DFT results

Ag2Al3 (P-3m1) | PBEsol | average volume per atom 17.5 Å^3/atom